compound & space group & method & result \\
\hline
orthorhombic AgSn & Cmcm, orthorhombic & DFT-r2SCAN & EFG tensor eigenvalue Vzz for Ag 3.86 ×10²¹ V/m²; asymmetry parameter of the electric field gradient at Ag 0.45; EFG tensor eigenvalue Vzz for Sn 2.84 ×10²¹ V/m²; asymmetry parameter of the electric field gradient at Sn 0.46 \\
tetragonal GdBi2O4At & P4/mmm, tetragonal & DFT-HSE06 & theoretical E_gap 1.20 eV \\
MgV6O5F19 & P1 & r2SCAN+U+rVV10 shifted to the HSE06 gap & theoretical E_onset − Eg 0.18 eV; threshold energy for direct absorption of 10 per micrometer 2.46 eV; 589 nm absorption coefficient due to k-conserving transitions 0.00 per μm; maximum theoretical PV efficiency for a 0.5-micrometer-thick absorber (direct absorption only) 7.5 % \\
orthorhombic Cr2Ni3Rh3 & Pmmm, orthorhombic & DFT-r2SCAN & average Bader volume of Cr 9.7 Å³; average Bader volume of Ni 11.4 Å³; average Bader volume of Rh 15.3 Å³ \\
hexagonal HfMn6Ge6 & P6/mmm, hexagonal & DFT-r2SCAN & Mn quadrupolar coupling magnitude 39.6 MHz; maximum manganese nuclear quadrupole resonance (NQR) frequency 11.6 MHz \\
monoclinic Sr2AgBiO6 & P21/c, monoclinic & DFT-r2SCAN & elastic modulus c46 17.6 GPa \\
tetragonal C8H16Cu4I4S4 & P4/n, tetragonal & r2SCAN+rVV10 & mn* parallel to the (001) plane 0.48 m_e; c-axis electron effective mass 2.2 m_e \\
monoclinic KInTi2O6 & C2/c, monoclinic & DFT-r2SCAN & c-axis hole effective mass 4.2 m_e; hole mass along the b-axis 7.6 m_e; mh* normal to the bc plane 14 m_e \\
monoclinic Fe2Ni5Ir2 & C2/m, monoclinic & DFT-r2SCAN & Fe–Ni nearest-neighbor distance 2.46 Å; minimum Ni–Ni interatomic distance 2.48 Å; Fe–Ir nearest-neighbor distance 2.52 Å \\
trigonal RbNaHfBr6 & P-31c, trigonal & r2SCAN+rVV10 & formation energy per atom -1.73 eV atom⁻¹ \\
triclinic Au7In3 & P-1, triclinic & DFT-r2SCAN & plasma energy 6.54 eV; root mean square (RMS) electron velocity on the Fermi surface 10.4 ×10⁵ m/s; ρλ 12.6 ×10⁻¹⁶ Ω m²; ωp,min 6.21 eV; Drude plasma energy (maximum over directions) 6.95 eV; ρλ product along the best axis 11.2 ×10⁻¹⁶ Ω m² \\
monoclinic K3FeIn2O6 & C2/m, monoclinic & r2SCAN+U shifted to the HSE06 gap & static refractive index n(0) 1.91; ion-clamped dielectric constant 3.65; n(589 nm) 1.96; zero-frequency electronic birefringence Δn(0) 0.106; birefringence at 589 nm 0.124; Abbe number 24 \\